DFT results

Crystal  Space group  Case  Functional  Remark  Result
AlIn2ScN4  #82  -  r2SCAN  doubtful  hole effective mass m_h* harmonically averaged over directions 3.770 m₀
In2CdO4  #141  bismuth-for-cadmium substitution, substituted fraction x = 1/4  vdW-DF-cx  doubtful: it includes the strain energy of another functional's geometry  energy of substitution 1.03 eV
Ba2IrO6  Fm-3m  (110) surface, 5.7 Å film  r2SCAN  -  DOS within ~0.2 eV of E_F 0.762 states/eV per atom
AgAuPdSn  P3m1  (11-20) surface, 9.2 Å film  TM  -  DOS within ~0.2 eV of E_F 0.373 states/eV per atom
In2Sr4N  #141  hafnium-for-strontium substitution (13-fold site), substituted fraction x = 1/16  HSE06  -  DOS within ~0.4 eV of E_F 0.261 states/eV per atom
chalcopyrite GaAgSe2  -  rhenium-for-gallium substitution, substituted fraction x = 1/8  r2SCAN  -  a-axis lattice constant 5.994 Å; c-axis length 11.08 Å; average nearest-neighbor distance at the 4-coordinate dopant site 2.388 Å; per-atom volume change ΔV/V_0 0.036 %
IrZr3N  #63  -  AM05  -  DOS within ~0.4 eV of E_F 0.623 states/eV per atom
TiZr3N4H4  #107  -  r2SCAN  -  volume per atom 11.2 Å³ per atom
BiZr6Sb  #200  neutral bismuth antisite on the antimony site, 32 atoms per supercell  r2SCAN  -  DOS within ~0.4 eV of E_F 1.234 states/eV per atom
Nb2VC2  C2/m  (001) surface, 11.0 Å film  r²SCAN+D3(BJ)-ATM+SOC  -  vacuum work function 3.21 eV
ScPt6Zn  P4/mmm  Ga substituting for Zn, 1 in 4  HSE06  -  DOS within ~0.4 eV of E_F 0.523 states/eV per atom
Cu4PtPd3  #229  -  N12  doubtful: the average over energy may be far from the value at the Fermi level itself, and can even change the other way  DOS within ~0.4 eV of E_F 1.133 states/eV per atom
Bi3Ca3As2PS3  #8  -  LDA (VWN)  -  calculated energy gap 0.96 eV
MgCdZn2TeSe3  Pm  -  PBEsol  doubtful: the gap is so narrow that the bands may be inverted  average electron effective mass 0.08 m₀
Al3Ga2As2Sb3  #160  -  r2SCAN  doubtful: the gap is so narrow that the bands may be crossed or inverted  calculated energy gap 0.09 eV
SrAu4Sn  F-43m  La substituting for Sr, 1 in 4  MS-B86bl  doubtful  energy of substitution -0.79 eV